DFT-HSE06 predicts that Mg6NiGa2 (P-62m, hexagonal) has a bulk modulus B of 51 GPa.

MACE-MPA-0 (machine-learned potential) gives TiZr6Bi (P-3, trigonal) a bulk modulus B of 72 GPa.

MACE-MPA-0 (machine-learned potential) predicts that ZrMoSi2C4 (P3m1, trigonal) (remark: doubtful: it relaxed to a cell whose proportions differ from the given one's by over 8%) has a bulk modulus B of 176 GPa.

DFT-PBEsol predicts that Rb2LaLuTe4 (P2/m, monoclinic) has a bulk modulus B of 29 GPa.

DFT-PBEsol gives ScB6As7 (R3, rhombohedral) (keeping the AlB6As7 lattice) a bulk modulus B of 128 GPa.

r²SCAN+rVV10 predicts that SnClI (Pnma, orthorhombic) has a bulk modulus B of 16 GPa.

DFT-r2SCAN predicts that InGaMgSe4 (R3m, rhombohedral) has a bulk modulus B of 40 GPa.

DFT-r2SCAN predicts that BaMgPb (P4/nmm, tetragonal) has a bulk modulus B of 31 GPa.

MACE-MPA-0 (machine-learned potential) predicts that LuHfIn (P4/nmm) has a bulk modulus B of 82 GPa.

PET-MAD-S 1.6 (machine-learned potential) predicts that Ti5In3 (Cmmm, orthorhombic) has a bulk modulus B of 94 GPa.

DFT-PBEsol predicts that Cs2SnBr4I2 (I4/mmm) has a bulk modulus B of 11 GPa.

DFT-r2SCAN gives Ti5Nb4Ir (P4/mmm, tetragonal) (keeping the Ti5Mo4Ir lattice) a bulk modulus B of 202 GPa.

DFT-PBEsol gives Cs2YScS4 (P-3m1) a bulk modulus B of 48 GPa.

SevenNet-0 (machine-learned potential) gives TlBiSTe (R3m, rhombohedral) (keeping the KBiSTe lattice) a bulk modulus B of 24 GPa.

PET-OMAD-S (machine-learned potential) gives Ga4Al2As3Sb3 (P3m1, trigonal) a bulk modulus B of 55 GPa.

MACE-MPA-0 (machine-learned potential) predicts that Ba2TaTiO6 (P4/mmm, tetragonal) has a bulk modulus B of 145 GPa.

SevenNet-l3i5 (machine-learned potential) gives Cs2LiCoF6 (P-3m1, trigonal) a bulk modulus B of 23 GPa.

DFT-r2SCAN gives NiV2S4 (C2/m, monoclinic) (keeping the NiAl2S4 lattice) (remark: doubtful: the cells may be in different spin or electronic states, so their differences needn't come from the stated change) a bulk modulus B of 76 GPa.

PET-OMat-S+D3(BJ) (machine-learned potential) gives GeGaPSe (P3m1, trigonal) a bulk modulus B of 40 GPa.

MACE-MPA-0 (machine-learned potential) predicts that Ag4Pb (R-3m, rhombohedral) has a bulk modulus B of 55 GPa.

DFT-r2SCAN predicts that FeGeAl (I4mm) has a bulk modulus B of 153 GPa.

DFT-PBEsol gives CaZnGa3 (I-4m2, tetragonal) a bulk modulus B of 64 GPa.

DFT-r2SCAN predicts that HfWN (P4/nmm, tetragonal) has a bulk modulus B of 284 GPa.

DFT-r2SCAN predicts that CaIn2GeO6 (R-3, rhombohedral) has a bulk modulus B of 107 GPa.